DFT results

r²SCAN predicts that silicon mononitride (Cmc2$_1$, no. 36) has a formation energy ΔE$_{cp}$ relative to the most competing phases of 144 meV/atom.